1. amorphous SiO2 with 4.1 OH per nm², reaction [C5H13O2Si]* + Mo(cht)(CO)3 → [C5H13O2Si]Mo(cht)(CO)2* + CO (Mo(cht)(CO)3 = tricarbonyl(cycloheptatriene)molybdenum) at a full inhibitor layer of trimethoxy(propyl)silane (bound by Si(nPr)(OMe)3 + H* → SiC5H13O2* + CH4O; 2.8 per nm²), 1.45 nm² cell: rev-vdW-DF2//r²SCAN+rVV10 (remark: not checked against measurements; an unconfirmed saddle; one patch of a glass that a learned potential made; the slab has a lower form) energy of the transition state with respect to the separated reactants 1.42 eV, transition-state energy relative to the adsorbed state 1.97 eV
2. clean Ru(0001) surface, reaction CoCp(CO)2 → C7H4CoO2* + H* (by C-H scission; CoCp(CO)2 = dicarbonyl(cyclopentadienyl)cobalt) at a full inhibitor layer of acetylacetone (enol) (bound by Hacac → C5H7O2* + ½ H2; 2.5 per nm²), 1.57 nm² supercell: optB88-vdW//r²SCAN+rVV10 (remark: not checked against measurements; the inhibitors move aside, over an unknown barrier) energy of the transition state with respect to the separated reactants 0.35 eV, transition-state energy relative to the adsorbed state 1.18 eV, ΔETS, inhibited minus uninhibited surface, each at its best site 2.77 eV, reaction energy to the adsorbed products, relative to the separated reactants 0.02 eV
3. non-crystalline HfO₂ with 6.7 surface OH groups per square nanometer, reaction O-H* + Hf(NMe2)4 → O-Hf(NMe2)3* + HNMe2 (Hf(NMe2)4 = tetrakis(dimethylamido)hafnium) at a full inhibitor layer of benzenethiol (bound by PhSH + OH* → C6H5S* + H2O; 4.2 per nm²), less one molecule per cell,, 1.19 nm² supercell: r²SCAN+rVV10 (remark: not checked against measurements; a surface atom is drawn up, over an unknown barrier; from a constrained structure, not a true saddle; one patch of a glass that a learned potential made) energy of the transition state with respect to the separated reactants 0.63 eV, transition-state energy relative to the adsorbed state 1.52 eV, ΔETS, inhibited minus uninhibited surface, each at its best site 2.69 eV
4. amorphous Al2O3 with 7.2 OH per nm², reaction O-[C3H9Si]* + MoCl5 → O-MoCl4* + [C3H9Si]Cl at a full inhibitor layer of (dimethylamino)trimethylsilane (bound by SiMe3(NMe2) + H* → SiC3H9* + C2H7N; 2.7 per nm²), 1.11 nm² cell: r²SCAN+rVV10 (remark: not checked against measurements; one patch of a glass that a learned potential made; the slab has a lower form) energy of the transition state with respect to the separated reactants 0.75 eV, transition-state energy relative to the adsorbed state 1.43 eV, reaction energy to the adsorbed products, relative to the separated reactants -1.16 eV, reaction energy to the fully separated products, referenced to the separated reactants -0.68 eV